First-principles data

Task: estimate the DFT-r2SCAN result for Fe$_2$NiH in I4/mmm, no. 139.
Answer: ρ 7.79 g/cm3, energy relative to the most stable decomposition products 47 meV/atom, cohesive energy of the solid 4.08 eV/atom and density of states at the Fermi level 0.34 per eV per atom

Task: estimate the r2SCAN+rVV10 result for Ag$_6$SiO$_4$(SO$_4$) in I4$_1$/amd, no. 141.
Answer: ρ 6.52 g/cm3, energy relative to the most stable decomposition products -14 meV/atom and cohesive energy of the solid 4.21 eV/atom

Task: estimate the r2SCAN+rVV10 result for Ba2OTe in P4/nmm.
Answer: ρ 5.48 g/cm3, energy relative to the most stable decomposition products -47 meV/atom and cohesive energy of the solid 4.97 eV/atom

Q: What does DFT-r2SCAN give for PrTa2Si2C in P4/mmm?
A: The ρ is 9.11 g/cm3, the energy relative to the most stable decomposition products is 87 meV/atom and the density of states at the Fermi level is 0.50 per eV per atom.